DFT results

Within rev-vdW-DF2//r2SCAN+rVV10, the reaction O-[C3H9Si]* + HfCp(OMe)3 → O-Hf(C5H5)(OMe)2* + [C3H9Si]OMe (HfCp(OMe)3 = (cyclopentadienyl)trimethoxohafnium) at a full inhibitor layer of (dimethylamino)trimethylsilane (bound by SiMe3(NMe2) + H* → SiC3H9* + C2H7N; 2.5 per nm²) on amorphous HfO2 with 6.7 OH per nm² (1.19 nm² cell) (remark: not checked against measurements; one patch of a glass that a learned potential made) is found to have a reaction energy from the separated reactants to the adsorbed products of 0.17 eV.